cubic Y3Ni6Ga2 (Im-3m, #229)
functional: DFT (r2SCAN)
average volume per atom: 16 A^3/atom

MnGa3 (P42/mnm)
functional: DFT (r2SCAN)
bulk modulus B0: 81 GPa

monoclinic MnPt2Se6 (C2/m, #12)
functional: Meep, on r2SCAN with the gap of HSE06
extinction ratio of the wire grid at 365 nm: 28.2 dB
transmittance of the wire-grid polariser at a wavelength of 365 nm: 66 %

tetragonal Sr4Tl2N (I4_1/amd, #141)
functional: DFT (r2SCAN)
crystallographic density Dx: 6.12 g/cm^3
E_compound − E_competing phases: -12 meV atom⁻¹
cohesive energy: 2.91 eV atom⁻¹
N(EF): 0.45 per eV per atom

rhombohedral Zr2Ta2C3 (R-3m, #166), spin-orbit: if heavy
functional: the Boltzmann equation for a metal (on r2SCAN's electron-phonon coupling, with PBEsol's spin-orbit correction)
resistivity due to phonon scattering at 300 K, calculated with the r2SCAN functional and any correction for spin-orbit interaction: 21.69 uOhm cm
phonon contribution to the resistivity at T = 300 K along the best-conducting axis: 21.18 uOhm cm
electrical resistivity anisotropy ratio (max/min): 1.08
r2SCAN electron mean free path at 300 K, including any spin-orbit correction: 10.5 nm
electron transport relaxation time τtr at 300 K (Drude model, r2SCAN, incl. any SOC correction): 16.4 fs
300 K resistivity of 8-nm-wide square nanowires from r2SCAN, corrected for spin-orbit interaction where applicable: 45.9 uOhm cm

orthorhombic V5Cr (Cmmm, #65)
functional: DFT (r2SCAN)
bulk modulus B0: 157 GPa

cubic WTc2Si (Fm-3m, #225)
functional: the Boltzmann equation for a metal (on r2SCAN's electron-phonon coupling, with PBEsol's spin-orbit correction)
300 K mean free path of conduction electrons: 9.9 nm
phonon-limited electrical resistivity at 300 K: 25.66 uOhm cm
300 K resistivity of 8-nm-wide square nanowires from r2SCAN, corrected for spin-orbit interaction where applicable: 52.2 uOhm cm
electron transport relaxation time τtr at 300 K (Drude model, r2SCAN, incl. any SOC correction): 15.3 fs
ratio of worst-direction to best-direction resistivity in r2SCAN, after any SOC correction: 1.00
ρph(300 K) along the best-conducting direction (r2SCAN, SOC-corrected where applicable): 25.66 uOhm cm

monoclinic K2GeSi6O15 (Cc, #9)
functional: DFT (r2SCAN)
mean free path above which phonons carry half of the heat at 300 K (Boltzmann transport, r²SCAN): 1.7 nm
four-phonon contribution to the total scattering rate of heat-carrying phonons at 300 K (BTE, r2SCAN): 27.0 %

tetragonal ScNi4P3 (P4/mmm, #123), (001)-oriented surface, no spin
functional: DFT (r2SCAN)
work function φ: 3.1 eV

Tl2Cu2SnTe4 (Ibam), (110) surface
functional: r2SCAN+rVV10
surface energy: 0.3 J/m²

cubic Ca3Ir4Ge4 (I-43m, #217)
functional: DFT (r2SCAN)
bulk modulus B0: 133 GPa

TlTeS (P1), (001) surface
functional: r2SCAN+rVV10
surface energy: 0.3 J/m²